DFT results

When ordered Mg$_{0.25}$Zn$_{0.75}$As (No. 4) is calculated with r2SCAN+rVV10, the theoretical density is 5.45 g cm⁻³, the E$_{hull}$ (compound itself excluded from the hull) is 62 meV atom⁻¹ and the cohesive energy is 2.67 eV atom⁻¹.
We ran r2SCAN+rVV10 on GeO$_6$Pa$_2$ (No. 2) and found that its theoretical density is 8.30 g cm⁻³, its E$_{hull}$ (compound itself excluded from the hull) is 94 meV atom⁻¹ and its cohesive energy is 7.12 eV atom⁻¹.
When LiHg2AlO4 (Pma2) is calculated with DFT-r2SCAN, the theoretical density is 7.30 g cm⁻³, the E$_{hull}$ (compound itself excluded from the hull) is 95 meV atom⁻¹ and the cohesive energy is 3.76 eV atom⁻¹.
We ran r2SCAN+rVV10 on B$_2$Cd$_2$CoF$_{14}$ (No. 147) and found that its theoretical density is 4.22 g cm⁻³ and its cohesive energy is 4.28 eV atom⁻¹.
We ran DFT-r2SCAN on calcium ruthenium oxide (Ca$_4$RuO$_6$) (No. 167) and found that its theoretical density is 4.25 g cm⁻³, its E$_{hull}$ (compound itself excluded from the hull) is 15 meV atom⁻¹ and its cohesive energy is 5.56 eV atom⁻¹.
When OsPSb (No. 14) is calculated with r2SCAN+rVV10, the theoretical density is 10.60 g cm⁻³, the E$_{hull}$ (compound itself excluded from the hull) is 76 meV atom⁻¹ and the cohesive energy is 5.19 eV atom⁻¹.
We ran DFT-r2SCAN on BeF$_4$LuO$_4$PZn (No. 8) and found that its theoretical density is 4.77 g cm⁻³, its E$_{hull}$ (compound itself excluded from the hull) is 83 meV atom⁻¹ and its cohesive energy is 5.41 eV atom⁻¹.
We ran DFT-r2SCAN on K2Pt3Ge3 (Cmcm) and found that its theoretical density is 7.67 g cm⁻³, its cohesive energy is 4.24 eV atom⁻¹ and its electronic density of states at the Fermi level N(E$_F$) is 0.338 per eV per atom.